1. Ge(100)-(2×1), with one H on each dimer atom, etch step (*Ge)2(*GeH)GeH + NH3(g) → (*Ge)(*GeH)GeH(NH2) + *GeH (NH3 breaking the Ge-Ge back bond), 1.28 nm² cell: transition-state theory on HSE06-D3(BJ)//r2SCAN+rVV10 with a ωB97M-V cluster correction (remark: r2SCAN+rVV10 missed its lab check on barriers) log₁₀ of the barrier-crossing rate (s⁻¹ per free site) from the gas phase at 25 °C and 1 Torr -23.6, log₁₀ of the barrier-crossing rate (s⁻¹ per free site) from the gas phase at 250 °C and 1 Torr -12.4, log₁₀ of the barrier-crossing rate (s⁻¹ per free site) from the gas phase at 600 °C and 1 Torr -6.3, common logarithm of the rate coefficient in s⁻¹ for crossing the barrier from the adsorbed state at 25 °C -18.9, common logarithm of the rate coefficient in s⁻¹ for crossing the barrier from the adsorbed state at 250 °C -6.2, common logarithm of the rate coefficient in s⁻¹ for crossing the barrier from the adsorbed state at 600 °C 0.6
2. clean Si(001)-2×1, with its top three layers of Ge, reaction PH3(g) → PH2* + H* (dissociative adsorption) at the two atoms of one dimer (bare Ge and bare Ge), 2.36 nm² cell: transition-state theory on r2SCAN+rVV10 (remark: this method missed its lab check on barriers) log10 r (r in s⁻¹ per free site), from the gas phase at 1 Torr and 400 °C 2.9, log10 r (r in s⁻¹ per free site), from the gas phase at 1 Torr and 600 °C 2.8, log10 r (r in s⁻¹ per free site), from the gas phase at 1 Torr and 800 °C 2.8, log10 r (r in s⁻¹ per free site), from the gas phase at 1 Torr and 1000 °C 2.8, log10 of the rate coefficient in s⁻¹ for crossing the barrier out of the adsorbed state at 400 °C 5.9, log10 of the rate coefficient in s⁻¹ for crossing the barrier out of the adsorbed state at 600 °C 7.3
3. (101) surface of α-cristobalite SiO2 with a single-silanol density of 4.9 nm⁻², etch step (*NH)(*O)2SiF + H2O(g) → (*NH)(*O)SiF(OH) + *OH (H2O breaking the Si-O back bond; NH in place of one of the site's O neighbours), 1.63 nm² cell: transition-state theory on r2SCAN+rVV10 (remark: this method missed its lab check on barriers; a higher saddle may lie on the way) log₁₀ of the barrier-crossing rate (s⁻¹ per free site) from the gas phase at 250 °C and 1 Torr -8.5, log₁₀ of the barrier-crossing rate (s⁻¹ per free site) from the gas phase at 600 °C and 1 Torr -4.4, common logarithm of the rate coefficient in s⁻¹ for crossing the barrier from the adsorbed state at 25 °C -16.5, common logarithm of the rate coefficient in s⁻¹ for crossing the barrier from the adsorbed state at 250 °C -4.4, common logarithm of the rate coefficient in s⁻¹ for crossing the barrier from the adsorbed state at 600 °C 2.0
4. Si(001)-(2×1)-H surface with the in-plane lattice strained +3.0% from its unstrained value, reaction Ge2H6(g) + H* → GeH3* + GeH4(g) (exchange with a surface group; the molecule's Ge atom gives one of its own H atoms to the leaving group, and takes the surface's) at a surface Si atom, 2.51 nm² cell: transition-state theory on ωB97M-V//r2SCAN+rVV10 (remark: not checked against measurements) log10 r (r in s⁻¹ per free site), from the gas phase at 1 Torr and 400 °C -7.0, log10 r (r in s⁻¹ per free site), from the gas phase at 1 Torr and 600 °C -4.6, log10 r (r in s⁻¹ per free site), from the gas phase at 1 Torr and 800 °C -3.0, log10 r (r in s⁻¹ per free site), from the gas phase at 1 Torr and 1000 °C -1.9, log10 of the rate coefficient in s⁻¹ for crossing the barrier out of the adsorbed state at 400 °C 0.3, log10 of the rate coefficient in s⁻¹ for crossing the barrier out of the adsorbed state at 600 °C 3.4
5. H/AlN(000-1), reaction Ga(CH3)3(g) + H* → Ga(CH3)2* + CH4(g) (exchange with a surface group; the molecule's C atom bonds to the surface group's H atom, and the rest of the molecule stays on the surface) at a surface N atom, H on three top atoms in four, 1.00 nm² cell: transition-state theory on rev-vdW-DF2//r2SCAN+rVV10 (remark: not checked against measurements) log10 r (r in s⁻¹ per free site), from the gas phase at 1 Torr and 1100 °C 0.6, log10 r (r in s⁻¹ per free site), from the gas phase at 1 Torr and 1350 °C 0.6, log10 r (r in s⁻¹ per free site), from the gas phase at 1 Torr and 1600 °C 0.6, log10 of the rate coefficient in s⁻¹ for crossing the barrier out of the adsorbed state at 1100 °C 9.4, log10 of the rate coefficient in s⁻¹ for crossing the barrier out of the adsorbed state at 1350 °C 10.1, log10 of the rate coefficient in s⁻¹ for crossing the barrier out of the adsorbed state at 1600 °C 10.7
6. adsorbate-free amorphous HfO2, etch step CCl4(g) → CCl3 (near the surface, with no covalent bond to it) + Cl (on 1 Hf), where the CCl3 is held as a cation (CCl4 breaking its C-Cl bond), 1.19 nm² cell: transition-state theory on HSE06-D3(BJ)//r2SCAN+rVV10 (remark: not checked against measurements; one patch of a glass that a learned potential made) log10 r (r in s⁻¹ per free site) from the gas phase at 1 Torr, 250 °C 3.4, log10 r (r in s⁻¹ per free site) from the gas phase at 1 Torr, 600 °C 2.9, log10 of the unimolecular rate constant in s⁻¹ at 25 °C, adsorbed state to transition state 0.6, log10 of the unimolecular rate constant in s⁻¹ at 250 °C, adsorbed state to transition state 5.9, log10 of the unimolecular rate constant in s⁻¹ at 600 °C, adsorbed state to transition state 8.7
7. α-AlF3(01-12) with an added AlF3 monomer, ligand transfer F* + SiCl4 → Cl* + SiFCl3, which hands Cl to the added Al atom (originally bonded to 5 F), 1.92 nm² cell: transition-state theory on rev-vdW-DF2//r2SCAN+rVV10 (remark: r2SCAN+rVV10 missed its lab check on barriers; a higher saddle may lie on the way; the barrier may be largely the molecule's release from another site; the products lie above the transition state) log10 r (r in s⁻¹ per free site) from the gas phase at 1 Torr, 150 °C -7.3, log10 r (r in s⁻¹ per free site) from the gas phase at 1 Torr, 250 °C -5.6, log10 r (r in s⁻¹ per free site) from the gas phase at 1 Torr, 350 °C -4.4, log10 of the unimolecular rate constant in s⁻¹ at 150 °C, adsorbed state to transition state -1.3, log10 of the unimolecular rate constant in s⁻¹ at 250 °C, adsorbed state to transition state 1.4, log10 of the unimolecular rate constant in s⁻¹ at 350 °C, adsorbed state to transition state 3.3
8. pristine (101) facet of anatase TiO2, etch step CF4(g) → CF3 (on 1 O) + F (on 1 Ti) (CF4 breaking its C-F bond), 1.16 nm² cell: transition-state theory on HSE06-D3(BJ)//r2SCAN+rVV10 (remark: not checked against measurements) log10 r (r in s⁻¹ per free site) from the gas phase at 1 Torr, 25 °C -39.3, log10 r (r in s⁻¹ per free site) from the gas phase at 1 Torr, 250 °C -21.4, log10 r (r in s⁻¹ per free site) from the gas phase at 1 Torr, 600 °C -11.6, log10 of the unimolecular rate constant in s⁻¹ at 25 °C, adsorbed state to transition state -32.0, log10 of the unimolecular rate constant in s⁻¹ at 250 °C, adsorbed state to transition state -13.0
9. 4H-SiC(0001) with a monolayer of H (one on each outermost Si atom), etch step (*C)SiH3 + H(g) → *C• + SiH4(g) (H• breaking the last Si-C back bond, from the Si side; once the site has reacted with 2 H2), 0.98 nm² cell: transition-state theory on HSE06-D3(BJ)//r2SCAN+rVV10 (remark: this method missed its lab check on barriers; a lower path may exist; on the hexagonally stacked one of this polytype's two terraces; other bonds change too; semilocal DFT tends to lower or remove radicals' barriers) log₁₀ of the barrier-crossing rate (s⁻¹ per free site) from the gas phase at 25 °C and 1 Torr 1.4, log₁₀ of the barrier-crossing rate (s⁻¹ per free site) from the gas phase at 250 °C and 1 Torr 3.2, log₁₀ of the barrier-crossing rate (s⁻¹ per free site) from the gas phase at 600 °C and 1 Torr 4.1
10. NH2/NH-terminated a-Si3N4 (4.3 NH2 nm⁻², 4.3 NH nm⁻²), etch step (*N)2SiF2 + HCl(g) → (*N)SiClF2 + *NH (HCl breaking the Si-N back bond; once the site has reacted with 1 HF), at the Si that starts bonded to F at 1.59, F at 1.61, N at 1.73 and N at 1.75 Å, whose 1.73 Å bond breaks, 1.16 nm² cell: transition-state theory on HSE06-D3(BJ)//r2SCAN+rVV10 (remark: r2SCAN+rVV10 missed its lab check on barriers; its edge-sharing tetrahedra may be unusually reactive; one patch of a glass that a learned potential made; one site of one small amorphous model; the surface is metastable, as it has a lower form) log₁₀ of the barrier-crossing rate (s⁻¹ per free site) from the gas phase at 25 °C and 1 Torr -15.5, log₁₀ of the barrier-crossing rate (s⁻¹ per free site) from the gas phase at 250 °C and 1 Torr -8.0, log₁₀ of the barrier-crossing rate (s⁻¹ per free site) from the gas phase at 600 °C and 1 Torr -4.0, common logarithm of the rate coefficient in s⁻¹ for crossing the barrier from the adsorbed state at 25 °C -11.9, common logarithm of the rate coefficient in s⁻¹ for crossing the barrier from the adsorbed state at 250 °C -1.9, common logarithm of the rate coefficient in s⁻¹ for crossing the barrier from the adsorbed state at 600 °C 3.4
11. otherwise clean GaAs(110), reaction PH3(g) + CH3* → PH2* + CH4(g) (exchange with a surface group; the molecule's H atom bonds to the surface group's C atom, and the rest of the molecule stays on the surface) at a surface Ga atom, a neighbouring As bears H, 1.35 nm² cell: transition-state theory on r2SCAN+rVV10 (remark: not checked against measurements) log10 r (r in s⁻¹ per free site), from the gas phase at 1 Torr and 400 °C -0.6, log10 r (r in s⁻¹ per free site), from the gas phase at 1 Torr and 550 °C -0.1, log10 r (r in s⁻¹ per free site), from the gas phase at 1 Torr and 700 °C 0.3, log10 of the rate coefficient in s⁻¹ for crossing the barrier out of the adsorbed state at 400 °C 3.5, log10 of the rate coefficient in s⁻¹ for crossing the barrier out of the adsorbed state at 550 °C 5.0, log10 of the rate coefficient in s⁻¹ for crossing the barrier out of the adsorbed state at 700 °C 6.1
12. amorphous Si2N2O with 1.7 NH2, 3.4 OH and 3.4 NH per nm², etch step (*NH)(*O)SiF2 + H2O(g) → (*NH)SiF2(OH) + *OH (H2O breaking the Si-O back bond; once the site has reacted with 1 HF), at the Si that starts bonded to F at 1.58, F at 1.60, O at 1.62 and N at 1.68 Å, whose 1.62 Å bond breaks, 1.18 nm² cell: transition-state theory on HSE06-D3(BJ)//r2SCAN+rVV10 (remark: r2SCAN+rVV10 missed its lab check on barriers; a higher saddle may lie on the way; its edge-sharing tetrahedra may be unusually reactive; one patch of a glass that a learned potential made; one site of one small amorphous model; the surface is metastable, as it has a lower form) log₁₀ of the barrier-crossing rate (s⁻¹ per free site) from the gas phase at 25 °C and 1 Torr -18.4, log₁₀ of the barrier-crossing rate (s⁻¹ per free site) from the gas phase at 250 °C and 1 Torr -9.8, log₁₀ of the barrier-crossing rate (s⁻¹ per free site) from the gas phase at 600 °C and 1 Torr -5.2, common logarithm of the rate coefficient in s⁻¹ for crossing the barrier from the adsorbed state at 25 °C -14.9, common logarithm of the rate coefficient in s⁻¹ for crossing the barrier from the adsorbed state at 250 °C -3.4, common logarithm of the rate coefficient in s⁻¹ for crossing the barrier from the adsorbed state at 600 °C 2.7
13. clean Ru(0001), etch step CH3Cl(g) → CH3 (on 3 Ru) + Cl (on 3 Ru) (CH3Cl breaking its C-Cl bond), 1.01 nm² cell: transition-state theory on RPBE//r2SCAN+rVV10 (remark: not checked against measurements) log10 r (r in s⁻¹ per free site) from the gas phase at 1 Torr, 25 °C -14.2, log10 r (r in s⁻¹ per free site) from the gas phase at 1 Torr, 250 °C -7.3, log10 r (r in s⁻¹ per free site) from the gas phase at 1 Torr, 600 °C -3.5
14. clean Cu(100), etch step NF3(g) → F (on 2 Cu) + NF2 (on 3 Cu) (NF3 breaking its N-F bond), 1.01 nm² cell: transition-state theory on RPBE//r2SCAN+rVV10 (remark: not checked against measurements) log10 r (r in s⁻¹ per free site) from the gas phase at 1 Torr, 25 °C -8.1, log10 r (r in s⁻¹ per free site) from the gas phase at 1 Torr, 250 °C -3.5, log10 r (r in s⁻¹ per free site) from the gas phase at 1 Torr, 600 °C -0.8